| Compound | Symmetry | Theory | Remark | ΔHf [eV/atom] |
|---|---|---|---|---|
| Fe1 Ni2 Y3 | P4/mmm | r²SCAN | - | -0.1 |
| Sc2 Sn1 Te1 | R3m | PET-MAD-S 1.6 (machine-learned potential) | - | -0.9 |
| O5 S1 Sr1 Zn1 | C2/c | PBEsol | - | -1.6 |
| Zn1 Zr5 | P-62m | r²SCAN | - | 0.0 |
| Hg1 Mg3 S2 Se4 Zn2 | P1 | LDA | - | -0.9 |
| Sn2PtS6 | P-31m | r²SCAN+rVV10 | - | -0.6 |
| O3 Pb2 Zn1 | Immm | r²SCAN+rVV10 | - | -1.1 |
| Al2Ga3N3O3 | Pmm2 | r²SCAN+D3(BJ) | - | -1.6 |
| SrCaMgBiSb | Cmc21 | PBEsol | - | -0.9 |
| Ba1 Se5 Y2 Zn1 | I4/mcm | r²SCAN | - | -1.9 |
| In2 Pd1 Zn3 Zr2 | P-4m2 | MACE-MPA-0 (machine-learned potential) | - | -0.3 |
| Sc2TeSe | P-6m2 | PBEsol | - | -1.4 |
| Ca1 Cu2 Ga4 Y1 | Amm2 | PBEsol | - | -0.5 |
| Ag1 Pd3 Ti2 | P4mm | LDA | - | -0.5 |
| Ag1 Mg3 Si2 Y3 | P-62m | LDA | doubtful: it includes the strain energy of another functional's geometry | -0.6 |
| C6 Nb1 Ta2 Ti3 | P-3m1 | HSE06 | doubtful: it includes the strain energy of another functional's geometry | -0.9 |
| RuNiSn4 | R-3m | HSE06 | - | -0.2 |
| TiNbCN | P-3m1 | revTPSS | doubtful: it includes the strain energy of another functional's geometry | -0.9 |
| Ge2 Hf1 O8 Sn1 | Cmmm | LDA | doubtful: it includes the strain energy of another functional's geometry | -2.5 |
| Cs1 O8 P2 Rb2 Sc1 | P-3m1 | r²SCAN+D3(BJ)-ATM | - | -2.8 |
| Al1 B1 Ga2 N4 | P3m1 | PET-OMat-S (machine-learned potential) | - | -0.7 |
| Au1 Pd1 Ti6 | Pm-3 | HSE06 | doubtful: it includes the strain energy of another functional's geometry | -0.4 |
| Ca1 Li2 O1 Te1 | P4/mmm | r²SCAN+D4 | - | -1.9 |
| B2 In1 Lu1 O6 | R-3 | LDA | doubtful: it includes the strain energy of another functional's geometry | -2.9 |
| B1 Li2 N2 Rb1 | I4/mmm | PBEsol | - | -0.7 |
| Al3 N6 Sc2 Y1 | P3m1 | PBEsol | - | -1.5 |
| HfZrCO | P4/mmm | r²SCAN | - | -1.9 |
| Na2 S1 Sn1 Te3 Zn1 | Cm | AM05 | doubtful: it includes the strain energy of another functional's geometry | -0.5 |
| Ag1 Al1 Ca2 Te4 | I-42m | r²SCAN | - | -1.0 |
| AgAlGeO4 | I-4 | LDA | doubtful: it includes the strain energy of another functional's geometry | -2.0 |
| Ga1 Mg1 Sc1 | P63/mmc | PET-OMat-S (machine-learned potential) | - | -0.4 |
| Mg1 O3 Zn2 | Immm | r²SCAN | - | -1.8 |